* α-GaN, substitutional O on the N site neighboring substitutional Mn on the Ga site (O(N)–Mn(Ga)), charge 0, spin 5/2, about Cs symmetry, nucleus: Ga with 4 N at 1.91 to 1.97 Å, 3.19 Å from the atom with the most spin, mean of 2 alike: r²SCAN on HSE06 geometries (remark: the isotropic part lacks core polarization; in a test radical the isotropic part was over 25% off the all-electron value) A_iso(⁶⁹Ga) 11.4 MHz, anisotropic part (A∥ − a_iso)/2 of the ⁶⁹Ga hyperfine interaction 0.68 MHz
* zincblende GaP [F4̄3m], H interstitial defect neighboring a vacancy on the P sublattice (Hᵢ–V(P)), charge -1, spin 1/2, about Cs symmetry, nucleus: Ga with 4 P at 2.36 to 2.37 Å, 3.96 Å from the atom with the most spin, mean of 2 alike: HSE06 (remark: the isotropic part lacks core polarization) A_iso(⁶⁹Ga) 98.0 MHz, anisotropic part (A∥ − a_iso)/2 of the ⁶⁹Ga hyperfine interaction 4.96 MHz
* beta-Ga2O3 [C2/m], Li on Ga's site next to Si on Ga's site, charge 0, spin 1/2, on the Ga site with 4 O at a mean 1.84 Å and the Ga site with 4 O at a mean 1.84 Å, about C1 symmetry, nucleus: Ga with 4 O at 1.81 to 1.89 Å, 1.89 Å from the atom with the most spin: DD-PBE0 on HSE06 geometries (remark: the isotropic part lacks core polarization) A_iso(⁶⁹Ga) -82.8 MHz, anisotropic part (A∥ − a_iso)/2 of the ⁶⁹Ga hyperfine interaction 1.42 MHz
* cubic GaAs, vacancy on the Ga sublattice neighboring substitutional Se on the As site (V(Ga)–Se(As)), charge -1, spin 1/2, about Cs symmetry, nucleus: Ga with 4 As at 2.43 to 2.48 Å, 2.43 Å from the atom with the most spin, mean of 2 alike: r²SCAN on HSE06 geometries (remark: probably depends on the cell's size; rough, as it's sensitive to the k-mesh; the isotropic part lacks core polarization; in a test radical the isotropic part was over 25% off the all-electron value) A_iso(⁶⁹Ga) -24.8 MHz, anisotropic part (A∥ − a_iso)/2 of the ⁶⁹Ga hyperfine interaction 1.84 MHz
* m-ZrO₂, substitutional Ta on the Zr site neighboring substitutional Ga on the Zr site (Ta(Zr)–Ga(Zr)), charge -1, spin 1/2, about C1 symmetry, nucleus: Ga with 6 O at 1.92 to 2.23 Å, part of the defect, 3.71 Å from the atom with the most spin: DD-PBE0 on HSE06 geometries (remark: the isotropic part lacks core polarization) A_iso(⁶⁹Ga) 34.1 MHz, anisotropic part (A∥ − a_iso)/2 of the ⁶⁹Ga hyperfine interaction 0.62 MHz
* alpha-Al₂O₃, substitutional Ga on the Al site neighboring substitutional C on the Al site (Ga(Al)–C(Al)), charge +2, spin 1/2, about C1 symmetry, nucleus: Ga with 5 O at 1.81 to 2.12 Å, part of the defect, 4.26 Å from the atom with the most spin: PBEsol on HSE06 geometries (remark: the isotropic part lacks core polarization) A_iso(⁶⁹Ga) -7.32 MHz, anisotropic part (A∥ − a_iso)/2 of the ⁶⁹Ga hyperfine interaction 1.09 MHz